crystal	space group	case	theory	remark	result
α-ZnP2	P43212	holes	HSE06 with spin–orbit coupling	-	Seebeck coefficient α for a doping density of 1e+18/cm³ at 900 K 728 uV/K; Seebeck coefficient α for a doping density of 1e+19/cm³ at 900 K 530 uV/K; Seebeck coefficient α for a doping density of 1e+20/cm³ at 900 K 333 uV/K; Seebeck coefficient α for a doping density of 1e+21/cm³ at 900 K 149 uV/K
hexagonal NbNaS2	P6_3/mmc	hole transport	r2SCAN with spin–orbit coupling	The undoped crystal's own electrons and holes change the coefficient by 10 μV/K or more up to 10¹⁹ per cm³ at 900 K, and the second set's often at heavier doping and lower temperature too. Those values hang on the gap, and on giving electrons and holes the same relaxation time. r2SCAN usually makes a gap too narrow. HSE06 gives these bands a gap of 1.12 eV	maximum S²σ/τ at 600 K 22 ×10¹⁰ W/(m K² s)
orthorhombic CaCoO5As	P2_12_12_1	-	r2SCAN+U	-	electron effective mass 13.00 m₀
cubic zirconium oxysulfide	P2_13	Nb atom occupying a Zr lattice site (NbZr)	r2SCAN with HSE06 band edges	-	(+/0) donor level above the valence band 2.32 eV; (+/0) donor level below the conduction band 1.22 eV
Ni2IrInB	P4/mmm	-	r2SCAN	-	absolute value of eQV_zz/h at the iridium nucleus 468 MHz; highest Ir NQR frequency 234 MHz
half-Heusler RhTiSb	F-43m	hole transport	HSE06 with spin–orbit coupling	-	maximum S²σ/τ at 300 K 15 ×10¹⁰ W/(m K² s); maximum S²σ/τ at 600 K 49 ×10¹⁰ W/(m K² s); maximum S²σ/τ at 900 K 88 ×10¹⁰ W/(m K² s)
orthorhombic Ru3Co3Nb2	Pmmm	-	r2SCAN with spin–orbit coupling	-	anisotropy constant K 0.034 MJ/m³; anisotropy energy E_ani 0.0077 meV per magnetic atom
two-layer pseudowollastonite (CaSiO3)	C2/c	O vacancy, site 8f at 0.23 0.4 0.39, in the growth that favours it most	r2SCAN with HSE06 band edges	further charges may be stable	formation energy (charge +2, Fermi level at VBM) -4.39 eV
monoclinic Zn2Au2Mn	C2/m	197Au Mössbauer spectrum	r2SCAN	-	nuclear quadrupole splitting of Au 0.81 mm/s; principal component of the electric field gradient at the gold site 7.07 ×10²¹ V/m²; electric field gradient asymmetry η at the gold nucleus 0.74
rhombohedral Ti4InTe8	R-3m	-	r2SCAN	-	Curie point temperature 46 K; molecular-field ordering temperature 69 K; Curie–Weiss θ 69 K
monoclinic BaAsS2	P2_1/c	-	HSE06 with spin–orbit coupling	-	intrinsic S at 900 K -336 uV/K
orthorhombic AlZrPt2	Pnma	-	r2SCAN	-	principal component of the electric field gradient at the platinum site -15.7 ×10²¹ V/m²; electric field gradient asymmetry η at the platinum nucleus 0.46
orthorhombic Rb2As3	Fmmm	-	HSE06 with spin–orbit coupling	-	Seebeck tensor component S_aa at 600 K without doping 356 uV/K; Seebeck tensor component S_aa at 900 K without doping 234 uV/K; b-axis Seebeck coefficient α_b (undoped, T = 600 K) 606 uV/K; b-axis Seebeck coefficient α_b (undoped, T = 900 K) 435 uV/K; intrinsic c-axis thermopower at 600 K 3 uV/K; intrinsic c-axis thermopower at 900 K -38 uV/K
monoclinic VAgBaS4	P2_1/m	electron transport	HSE06 with spin–orbit coupling	-	Seebeck coefficient α for a doping density of 1e+18/cm³ at 300 K -594 uV/K; Seebeck coefficient α for a doping density of 1e+19/cm³ at 300 K -397 uV/K; Seebeck coefficient α for a doping density of 1e+20/cm³ at 300 K -214 uV/K; Seebeck coefficient α for a doping density of 1e+21/cm³ at 300 K -87 uV/K
rhombohedral ordered CdTe0.8S0.2	R3m	hole transport	r2SCAN with spin–orbit coupling	The undoped crystal's own electrons and holes change the coefficient by 10 μV/K or more up to 10¹⁸ per cm³ at 600 K and up to 10¹⁹ at 900 K, and the second set's often at heavier doping and lower temperature too. Those values hang on the gap, and on giving electrons and holes the same relaxation time. r2SCAN usually makes a gap too narrow. HSE06 gives these bands a gap of 0.84 eV	Seebeck coefficient α for a doping density of 1e+21/cm³ at 300 K 30 uV/K
tetragonal AuNi2CoN	P4/mmm	-	r2SCAN with spin–orbit coupling	-	orbital magnetic moment of gold with spins along c 0.021 μ_B; orbital contribution to the Co magnetic moment with spins oriented along the a axis 0.034 μ_B
CaMnFeP2	I-4m2	-	r2SCAN with spin–orbit coupling	-	orbital magnetic moment of manganese with spins along c 0.010 μ_B; orbital magnetic moment of iron with spins along c 0.055 μ_B; orbital contribution to the Mn magnetic moment with spins oriented along the a axis 0.013 μ_B; orbital contribution to the Fe magnetic moment with spins oriented along the a axis 0.062 μ_B
orthorhombic MgSrBaP2	Cmc2_1	-	r2SCAN with spin–orbit coupling	-	Seebeck tensor component S_aa at 600 K without doping -694 uV/K; b-axis Seebeck coefficient α_b (undoped, T = 600 K) -363 uV/K; intrinsic c-axis thermopower at 600 K 73 uV/K
orthorhombic ordered Hg0.5Zn0.5Te	Pmc2_1	-	r2SCAN+rVV10	-	principal component of the electric field gradient at the mercury site -4.51 ×10²¹ V/m²; electric field gradient asymmetry η at the mercury nucleus 0.05; absolute value of eQV_zz/h at the mercury nucleus 42.2 MHz; highest Hg NQR frequency 21.1 MHz
La(111) in contact with KBr(110) (rock salt type)	-	-	r2SCAN+rVV10	-	vertical distance across the interface 3.20 angstrom
hexagonal Sn2IrTi6	P-62m	-	r2SCAN	-	principal component of the electric field gradient at the iridium site 46.7 ×10²¹ V/m²; electric field gradient asymmetry η at the iridium nucleus 0.04; absolute value of eQV_zz/h at the iridium nucleus 922 MHz; highest Ir NQR frequency 461 MHz
Co2IrPd	P4/mmm	-	r2SCAN	-	principal component of the electric field gradient at the iridium site 2.44 ×10²¹ V/m²; electric field gradient asymmetry η at the iridium nucleus 0.00
monoclinic UNi2Cs2S4	C2/m	-	r2SCAN	-	mean Bader effective charge Q_B of Cs 0.78 e; mean Bader effective charge Q_B of Ni 0.47 e; mean Bader effective charge Q_B of U 2.00 e; mean Bader effective charge Q_B of S -1.12 e
rhombohedral samarium oxyfluoride	-	F vacancy (VF), in the growth environment that most promotes this defect	r2SCAN with HSE06 band edges	further charges may be stable	formation energy (charge 0, Fermi level at VBM) 0.55 eV